{"formula": "Sc2ZrGa2", "sg": "P4/mbm", "xc": "PET-OMAD-S (machine-learned potential)", "ΔHf [eV atom⁻¹]": -0.52}
{"formula": "orthorhombic Sn2Ge3SeTe4", "sg": "#44", "xc": "DFT-PBEsol", "ΔHf [eV atom⁻¹]": -0.17}
{"formula": "CaRhN", "sg": "P4/mmm", "xc": "N12", "remark": "doubtful: it includes the strain energy of another functional's geometry", "ΔHf [eV atom⁻¹]": -0.46}
{"formula": "orthorhombic MnCo2Ni4Pt", "sg": "#42", "xc": "DFT-PBEsol", "ΔHf [eV atom⁻¹]": -0.04}